compound	symmetry	case	method	result
B2 VRu	-	-	EV93	density of states within about 0.4 eV of the Fermi level 1.666 states/eV per atom
ZrMoSeTe₃	#156	neutral Mo on the Zr site, 24-atom cell	r2SCAN	density of states within about 0.4 eV of the Fermi level 0.401 states/eV per atom
Zr2Pt3PdSi4	P-4m2	-	HSE06	density of states within about 0.4 eV of the Fermi level 0.272 states/eV per atom
MgTi2Pt2CuZn2	P-4m2	neutral Zn-on-Ti antisite, 32-atom cell	BEEF-vdW	density of states within about 0.4 eV of the Fermi level 0.572 states/eV per atom
Co₂NiAl₅	#166	-	PBEsol	density of states within about 0.4 eV of the Fermi level 0.823 states/eV per atom; spin polarisation near the Fermi level -45.49 %; largest spin moment on one atom 1.247 μB
MnPd₂Ga	#123	neutral Pd on the Ga site, 32-atom cell	r2SCAN	density of states within about 0.4 eV of the Fermi level 0.353 states/eV per atom; spin polarisation near the Fermi level -31.17 %; net spin moment of the cell 36.56 μB; largest spin moment on one atom 4.138 μB
Nb13Au3	Pmmm	neutral Au vacancy (site 1 of 2), 32-atom cell	LDA	density of states within about 0.4 eV of the Fermi level 1.113 states/eV per atom
Ge₉S₉AsSe₈	-	nanosheet, middle pair	r2SCAN	density of states within about 0.4 eV of the Fermi level 0.107 states/eV per atom